Within BEEF-vdW, hexagonal CsZnP (P-6m2) is found to have a conduction-band effective mass of 0.12 m_e.